First-principles data

DFT-r2SCAN gives an O atom (neighbours Zn at 1.94 Å (which has 4 O), Zn at 1.97 Å (4 O), In at 2.04 Å (4 O); 2.31 Å from the defect) at interstitial H (charge 0; as H on metal; nearest metals Zn at 1.7 Å, In at 2.3 Å, Zn at 2.5 Å, Ga at 2.6 Å and Ga at 3.2 Å) in amorphous InGaZnO_x (In/Ga/Zn molar ratio 1/3/6) (remark: a learned potential made the glass; the structure isn't a minimum in HSE06; this form is never the stable one in HSE06) a l = 0 component of the spin population in the atom's PAW augmentation sphere of 0.006 electrons and a p-orbital spin population in the atom's PAW sphere of 0.214 electrons.

DFT-r2SCAN gives an O atom (neighbours Ga at 1.83 Å (which has 4 O), Zn at 1.97 Å (6 O), In at 2.08 Å (4 O); 3.33 Å from the defect) at an O vacancy (charge +1; the missing O was bonded to 1 In, 1 Ga and 1 Zn; nearest metals In at 2.0 Å, Ga at 2.1 Å, Zn at 2.2 Å, Ga at 3.3 Å and Ga at 3.7 Å) in amorphous InGaZnO_x (In/Ga/Zn molar ratio 1/4/1) (remark: a learned potential made the glass; this form is never the stable one in HSE06) a l = 0 component of the spin population in the atom's PAW augmentation sphere of 0.005 electrons and a p-orbital spin population in the atom's PAW sphere of 0.045 electrons.

LAK on r²SCAN geometries predicts that an In atom (neighbours O at 2.10, 2.10, 2.11, 2.19 and 2.20 Å; nearest metal In at 3.15 Å; 2.34 Å from the defect) at an O vacancy (charge +1; the missing O was bonded to 1 In, 2 Ga and 1 Zn; nearest metals Ga at 1.9 Å, Ga at 2.1 Å, In at 2.3 Å, Zn at 2.5 Å and Ga at 2.9 Å) in underdense amorphous InGaZnO₄ of density 4.75 g/cm³ (remark: a learned potential made the glass; this form is never the stable one in HSE06) has a l = 0 component of the spin population in the atom's PAW augmentation sphere of 0.005 electrons, a p-orbital spin population in the atom's PAW sphere of 0.001 electrons and a d component of the site-projected spin magnetisation (PAW sphere) of 0.002 electrons.

LAK on r²SCAN geometries predicts that an O atom (neighbours Zn at 1.96 Å (which has 5 O), In at 2.19 Å (5 O), In at 2.22 Å (6 O), In at 2.41 Å (5 O); 2.69 Å from the defect) at interstitial H (charge 0; as H on metal; nearest metals In at 2.4 Å, Zn at 2.7 Å, Zn at 2.8 Å, Zn at 3.0 Å and In at 3.1 Å) in amorphous InGaZnO_x (In/Ga/Zn molar ratio 3/1/2) (remark: a learned potential made the glass; the structure isn't a minimum in HSE06; this form is never the stable one in HSE06) has a l = 0 component of the spin population in the atom's PAW augmentation sphere of 0.001 electrons and a p-orbital spin population in the atom's PAW sphere of 0.050 electrons.

HSE06 on r²SCAN geometries predicts that a Ga atom (neighbours O at 1.86, 1.86, 1.86 and 2.15 Å; nearest metal Ga at 2.88 Å; 1.82 Å from the defect) at an O vacancy (charge +1; the missing O was bonded to 2 In and 2 Ga; nearest metals Ga at 1.8 Å, Ga at 1.9 Å, In at 2.6 Å, In at 2.9 Å and Ga at 3.4 Å) in indium gallium oxide (amorphous, 2 In per 1 Ga) (remark: a learned potential made the glass; this form is never the stable one in HSE06) has a l = 0 component of the spin population in the atom's PAW augmentation sphere of 0.018 electrons, a p-orbital spin population in the atom's PAW sphere of 0.036 electrons and a d component of the site-projected spin magnetisation (PAW sphere) of 0.013 electrons.

LAK on r²SCAN geometries predicts that an H atom (neighbours Zn at 1.99 Å (which has 4 O), In at 2.21 Å (4 O); nearest O at 2.35 and 2.38 Å) with the most spin in its sphere at interstitial H (charge 0; as H on metal; nearest metals Zn at 2.0 Å, In at 2.2 Å, Zn at 2.6 Å, In at 2.8 Å and In at 3.1 Å) in amorphous InGaZnO_x (In/Ga/Zn molar ratio 4/1/1) (remark: a learned potential made the glass; the structure isn't a minimum in HSE06; this form is never the stable one in HSE06) has a l = 0 component of the spin population in the atom's PAW augmentation sphere of 0.276 electrons.

LAK on r²SCAN geometries gives a Zn atom (neighbours O at 1.89, 1.89 and 1.92 Å; H at 1.77 Å; nearest metal Zn at 2.79 Å; 1.77 Å from the defect) at interstitial H (charge 0; as H on metal; nearest metals Zn at 1.8 Å, Zn at 1.8 Å, Zn at 1.8 Å, In at 2.9 Å and Zn at 3.3 Å) in amorphous InGaZnO_x (In/Ga/Zn molar ratio 5/1/6) (remark: a learned potential made the glass; the structure isn't a minimum in HSE06; this form is never the stable one in HSE06) a l = 0 component of the spin population in the atom's PAW augmentation sphere of -0.005 electrons, a p-orbital spin population in the atom's PAW sphere of 0.010 electrons and a d component of the site-projected spin magnetisation (PAW sphere) of 0.045 electrons.

HSE06 on r²SCAN geometries predicts that an O atom (neighbours Ga at 1.85 Å (which has 3 O), Zn at 2.01 Å (4 O), In at 2.05 Å (4 O); 2.82 Å from the defect) at an O vacancy holding one H (charge 0; as H on metal; the missing O was bonded to 2 Ga and 1 Zn; nearest metals Ga at 1.7 Å, Zn at 2.0 Å, Ga at 2.8 Å, Ga at 3.3 Å and Ga at 3.3 Å) in amorphous In-Ga-Zn oxide (In:Ga:Zn = 1:3:2) (remark: a learned potential made the glass; it may ionize in a larger cell; this form is never the stable one in HSE06) has a l = 0 component of the spin population in the atom's PAW augmentation sphere of 0.009 electrons and a p-orbital spin population in the atom's PAW sphere of 0.107 electrons.

HSE06 on r²SCAN geometries predicts that a Ga atom (neighbours O at 1.86, 1.87, 1.87 and 1.88 Å; nearest metal Ga at 3.04 Å; 2.17 Å from the defect) at an O vacancy holding one H (charge 0; as H on metal; the missing O was bonded to 3 Ga; nearest metals Ga at 1.7 Å, Ga at 1.9 Å, Ga at 2.2 Å, In at 3.1 Å and Ga at 3.4 Å) in indium gallium oxide (amorphous, 1 In per 5 Ga) (remark: a learned potential made the glass; this form is never the stable one in HSE06) has a l = 0 component of the spin population in the atom's PAW augmentation sphere of 0.001 electrons, a p-orbital spin population in the atom's PAW sphere of -0.002 electrons and a d component of the site-projected spin magnetisation (PAW sphere) of 0.000 electrons.

LAK on r²SCAN geometries predicts that a Ga atom (neighbours O at 1.87, 1.93, 1.96, 1.96 and 2.19 Å; nearest metal Ga at 2.96 Å; 4.47 Å from the defect) at an O vacancy holding two H (charge +1; as one H on metal and a hydroxyl; the missing O was bonded to 3 Ga; nearest metals Ga at 1.9 Å, Ga at 1.9 Å, Ga at 2.5 Å, Ga at 3.3 Å and Ga at 3.5 Å) in amorphous form of Ga₂O₃ (remark: a learned potential made the glass; this form is never the stable one in HSE06) has a l = 0 component of the spin population in the atom's PAW augmentation sphere of 0.004 electrons, a p-orbital spin population in the atom's PAW sphere of 0.001 electrons and a d component of the site-projected spin magnetisation (PAW sphere) of 0.001 electrons.

HSE06 on r²SCAN geometries predicts that an In atom (neighbours O at 2.10, 2.10, 2.10 and 2.10 Å; nearest metal Ga at 3.26 Å; 3.96 Å from the defect) at an O vacancy holding one H (charge 0; as H on metal; the missing O was bonded to 3 In; nearest metals In at 2.1 Å, In at 2.1 Å, In at 3.1 Å, In at 3.7 Å and Ga at 3.7 Å) in amorphous InGaZnO_x (In/Ga/Zn molar ratio 10/1/1) (remark: a learned potential made the glass; it may ionize in a larger cell; this form is never the stable one in HSE06) has a l = 0 component of the spin population in the atom's PAW augmentation sphere of 0.006 electrons, a p-orbital spin population in the atom's PAW sphere of 0.001 electrons and a d component of the site-projected spin magnetisation (PAW sphere) of 0.000 electrons.

LAK on r²SCAN geometries predicts that a Ga atom (neighbours O at 1.82, 1.84, 1.86 and 2.20 Å; nearest metal Ga at 2.89 Å; 2.19 Å from the defect) at an O vacancy (charge +1; the missing O was bonded to 3 Ga; nearest metals Ga at 1.9 Å, Ga at 2.2 Å, Ga at 2.2 Å, Ga at 3.3 Å and In at 3.3 Å) in indium gallium oxide (amorphous, 1 In per 1 Ga) (remark: a learned potential made the glass; it may ionize in a larger cell; this form is never the stable one in HSE06) has a l = 0 component of the spin population in the atom's PAW augmentation sphere of 0.009 electrons, a p-orbital spin population in the atom's PAW sphere of 0.009 electrons and a d component of the site-projected spin magnetisation (PAW sphere) of 0.003 electrons.